| crystal | symmetry | theory | elastic Debye temperature [K] |
|---|---|---|---|
| SnSi4C5 | No. 44 | PET-OMat-S (machine-learned potential) | 874.8 |
| BaSr2Sb2 | No. 164 | DFT-PBEsol | 172.8 |
| RuZr | R-3m | DFT (r2SCAN) | 400.9 |
| potassium hexafluoroiodate | No. 148 | DFT-PBEsol | 166.2 |